{"compound": "(111) facet of In₂O₃ in the bixbyite structure, hydroxylated to 3.4 bridging OH per nm²", "system": "surface In atom (bonded to 5 O; 1.5 Å below the adsorbate-free surface's top heavy atom) beside the adsorbed product of the step O-ZnEt* + H2O → O-Zn(OH)* + C2H6 (earlier: ZnEt2 binds at O-H and loses Et as C2H6), adsorbed at a surface density of 0.56 × 10¹⁴ per cm²", "method": "HSE06 ΔSCF on r²SCAN+rVV10 geometries", "remark": "its lab check passed, but had no case like this; its calibration, in a metal, may not carry over; the product may have lower forms", "core-level In 3d5/2 binding energy (from the vacuum level of the adsorbate-free surface, calibrated to one measured line) [eV]": 448.83}